DFT results

Task: estimate the PBEsol result for Y4N2STe2 (C2/m, No. 12) (remark: without LO-TO splitting).
Answer: ω_max(Γ) 639 1/cm